amorphous InGaZnO4 (cooled at 270 K/ps), Zn atom (bonded to 4 O; 3.41 Å from the defect) at an O vacancy holding one H (charge +1; as H on metal; the missing O was bonded to 1 In and 2 Zn; nearest metals Zn at 1.8 Å, In at 2.2 Å, Zn at 2.3 Å, In at 2.8 Å and Ga at 3.1 Å) / HSE06 on r²SCAN geometries (remark: such values missed their lab check; a learned potential made the glass; includes a lasting rearrangement of the glass) / quadrupole coupling C_Q of ⁶⁷Zn -24.6 MHz
symmetric cleavage of the isolated [GaH3]2 dimer into two neutral GaH3 units / PBE0-D3(BJ)//ωB97X-D3(BJ) (remark: not checked against measurements) / bond dissociation energy at 0 K 1.11 eV
bare, unpassivated (110) NiAl, Si atom (bonded to 2 Cl, and to 2 Ni of the surface) of intact adsorbed SiCl2, coverage 1.08 per nm² / r²SCAN ΔSCF on r²SCAN+rVV10 geometries (remark: its lab check passed, but had no case like this) / core-level Si 2p3/2 binding energy (from the Fermi level, calibrated to one measured line) 100.51 eV
isolated Mo adatom on Co(0001) with 25% In in the top layer / r²SCAN+rVV10 (remark: not checked against measurements; the adatom is metastable, as it's lower once it enters or rearranges the surface; the added element's arrangement is assumed) / hopping diffusion barrier in the easiest direction 1.011 eV / barrier for exchange with a surface atom 1.453 eV
bare Ru(0001) slab, Cl atom (bonded to 3 Ru of the surface; one of 3 alike) of reacted PCl3 (split into P (on Ru) and 3 × Cl (on Ru)), coverage 0.99 per nm² / PBEsol ΔSCF on r²SCAN+rVV10 geometries (remark: its lab check passed, but had no case like this; other products may be lower) / core-level Cl 2p3/2 binding energy (from the Fermi level, calibrated to one measured line) 198.92 eV
conversion of adsorbed MoO2(CH3)Br and adsorbed hydrogen into adsorbed MoO2Br and adsorbed CH4 on Mo(110) / harmonic transition-state theory on rev-vdW-DF2 (remark: this method missed its lab check on barriers; only an estimate, as no saddle converged) / log10 of the forward rate constant in s⁻¹ (200 °C, per site at unit coverages) -3.7 / log10 of the forward rate constant in s⁻¹ (300 °C, per site at unit coverages) -0.6 / log10 of the forward rate constant in s⁻¹ (400 °C, per site at unit coverages) 1.6 / log10 of the backward rate constant in s⁻¹ (300 °C, per site at unit coverages) 1.2
bare C54-TiSi2(001), surface Ti atom (bonded to H and 7 Si, and to C and Al of the adsorbate; 0.1 Å above the adsorbate-free surface's top heavy atom) beside reacted AlMe2Cl (inserted into a surface bond), coverage 0.64 per nm² / PBEsol ΔSCF on r²SCAN+rVV10 geometries (remark: its lab check passed, but had no case like this; the thin slab distorts; the surface is metastable, as it has a lower form; its calibration, in a metal, may not carry over; other products may be lower) / core-level Ti 2p3/2 binding energy (from the Fermi level, calibrated to one measured line) 453.90 eV
amorphous SiO2 with an OH coverage of 4.1 nm⁻², etch step (*O)2SiF(OH) + HF(g) → (*O)2SiF2 + H2O(g) (HF replacing OH), at a site where one Si atom starts bonded to F at 1.59, O at 1.59, O at 1.61, O at 1.63 Å, 1.45 nm² cell / transition-state theory on HSE06-D3(BJ)//r²SCAN+rVV10 (remark: r2SCAN+rVV10 missed its lab check on barriers; one patch of a glass that a learned potential made; one site of one small amorphous model; the reference surface relaxed to a lower form; the surface is metastable, as it has a lower form) / log10 of the rate of crossing the barrier in s⁻¹ (from the gas at 1 Torr, per free site, 25 °C) -6.1 / log10 of the rate of crossing the barrier in s⁻¹ (from the gas at 1 Torr, per free site, 250 °C) -2.6 / log10 of the rate of crossing the barrier in s⁻¹ (from the gas at 1 Torr, per free site, 600 °C) -0.6 / log10 of the rate constant of crossing the barrier in s⁻¹ (from the adsorbed state, 25 °C) -3.0 / log10 of the rate constant of crossing the barrier in s⁻¹ (from the adsorbed state, 250 °C) 3.4 / log10 of the rate constant of crossing the barrier in s⁻¹ (from the adsorbed state, 600 °C) 6.7
diamond cubic Si in Fd-3m, Ga on Si's site next to Zn on Si's site, charge 0, spin 1/2, about Cs symmetry, nucleus: Si with 4 Si at 2.36 to 2.37 Å, 3.82 Å from the atom with the most spin, mean of 2 alike / PBEsol on HSE06 geometries (remark: probably depends on the cell's size) / net spin on the atom (in its Voronoi cell) 0.015 electrons
gaseous MoO2(Me-amd)2, name: bis(N,N'-dimethylacetamidinato)dioxomolybdenum / PBE0-D3(BJ)//ωB97X-D3(BJ) (remark: not checked against measurements) / vertical ionization energy 7.51 eV / adiabatic ionization energy 7.23 eV / adiabatic electron affinity (the anion is rearranged) 0.87 eV / anion vertical detachment energy (the anion is rearranged) 1.73 eV
tetragonal (P42/nmc) HfO2 with Sc on 6.25% of the cation sites, compensating vacancies on 1.56% of the O sites and uncompensated vacancies on 1.56% of the O sites, stress-free, one quasi-random Hf30Sc2O62 cell / HSE06 (remark: not checked against measurements; the tetragonal cell is distorted, and is tetragonal only on average) / mean optical permittivity 4.52
surface-bound SiHN(CH3)2 on silicon-terminated Mo3Si(110) / rev-vdW-DF2 (remark: some starts fell apart, so it may be short-lived) / net Bader charge on the adsorbate -0.07 e / work function change on adsorption (one adsorbate per 1.35 nm²) -0.47 eV / highest harmonic wavenumber of the adsorbate 3025 cm-1